First-principles data

With r2SCAN+U, we obtain for a (10-12) slab of Mn1 O1 (space group P6$_3$/mmc) an E$_{surf}$ of 1.16 J/m^2.

Calculations on a (100) slab of Ca2 O4 Re1 (space group Pbca) with DFT-r2SCAN yield an E$_{surf}$ of 1.34 J/m^2.

Calculations on a (331) slab of Fe1 Ga1 Ir2 (space group Fm-3m) with DFT-r2SCAN yield an E$_{surf}$ of 2.14 J/m^2.

Calculations on a (10-11) slab of Ge1 Hf2 Ni9 (space group R3m) (without spin polarization) with DFT-r2SCAN yield an E$_{surf}$ of 2.21 J/m^2.

With DFT-r2SCAN, we obtain for the (105) surface of Sr2Mn2OSe2F2 (space group I4/mmm) (remark: may be polar) an E$_{surf}$ of 0.81 J/m^2.

Calculations on a (221) slab of Cs4 S4 V1 (space group P4$_2$/nmc) with r2SCAN+rVV10 yield an E$_{surf}$ of 0.31 J/m^2.

Calculations on a (11-21) slab of Co3 Ga1 Ge2 Ti3 (space group P-62m) with DFT-r2SCAN yield an E$_{surf}$ of 1.87 J/m^2.

Calculations on a (001) slab of Bi1 Mo2 Nb4 W1 (space group Pmmm) with DFT-r2SCAN yield an E$_{surf}$ of 1.95 J/m^2.

Calculations on a (0001) slab of Co1 Ge2 Pd3 (space group P-62m) with DFT-r2SCAN yield an E$_{surf}$ of 1.30 J/m^2.

With DFT-r2SCAN, we obtain for a (100) slab of Hf8 N5 (space group P-4m2) an E$_{surf}$ of 1.78 J/m^2.

With DFT-r2SCAN, we obtain for a (100) slab of Cu2 Ir1 Re2 S8 W1 (space group I-42m) an E$_{surf}$ of 0.81 J/m^2.

Calculations on a (10-14) slab of Ag1 Fe2 La1 O6 (space group R32) with DFT-r2SCAN yield an E$_{surf}$ of 0.90 J/m^2.

Calculations on a (11-20) slab of Al1 Ba1 Na1 O6 W1 (space group P6$_3$mc) with DFT-r2SCAN (remark: perhaps lowered by a distortion) yield an E$_{surf}$ of 0.76 J/m^2.

Calculations on the (001) surface of K2Se2O7 (space group C2) with DFT-r2SCAN yield an E$_{surf}$ of 0.13 J/m^2.

With DFT-r2SCAN, we obtain for a (01-12) slab of Bi1 O4 U1 (space group R-3m) an E$_{surf}$ of 0.67 J/m^2.

With DFT-r2SCAN, we obtain for the (02-21) surface of LiMn3AlO8 (space group R-3m) (remark: may be polar) an E$_{surf}$ of 1.37 J/m^2.

Calculations on a (0001) slab of Co1 Ga1 Ni6 (space group R-3m) with DFT-r2SCAN yield an E$_{surf}$ of 1.78 J/m^2.

Calculations on a (112) slab of cristobalite-like BPO$_4$ with DFT-r2SCAN yield an E$_{surf}$ of 0.92 J/m^2.

Calculations on a (10-2) slab of Al4 In1 N5 (space group P2$_1$) with DFT-r2SCAN yield an E$_{surf}$ of 2.23 J/m^2.

Calculations on a (312) slab of Ag1 I2 In1 (space group I4/mcm) with DFT-r2SCAN yield an E$_{surf}$ of 0.12 J/m^2.

With DFT-r2SCAN, we obtain for the (211) surface of MgMnNi4 (space group F-43m) an E$_{surf}$ of 1.99 J/m^2.

With DFT-r2SCAN, we obtain for a (102) slab of O2 Zr1 (space group P4$_2$/nmc) an E$_{surf}$ of 1.46 J/m^2. In the lab, O2 Zr1 (tetragonal, P42/nmc) shows a mean surface energy of 0.9 J/m² (nanostructure, surface enthalpy, nanocrystalline samples, area from XRD crystallite size, oxide melt solution calorimetry).

With DFT-r2SCAN, we obtain for a (113) slab of Fe1 Ge2 Mn5 (space group P-4m2) an E$_{surf}$ of 1.53 J/m^2.

With DFT-r2SCAN, we obtain for a (115) slab of Al4 B14 Ni3 Tc7 V7 (space group Amm2) (without spin polarization) an E$_{surf}$ of 2.43 J/m^2.